Calculated properties

[r2SCAN shifted to the HSE06 gap] Bi₄V₂O₁₁ (P-1): RI (long-wavelength limit) = 2.33, electronic contribution to the dielectric constant = 5.41, real part of the complex refractive index at 589 nm = 2.43, double refraction at long wavelengths = 0.076, birefringence (λ = 589 nm) = 0.101, Abbe coefficient = 16 [experiment: Bi2VO5.5 (alloy): refractive index 2.4 (film, at 532 nm)]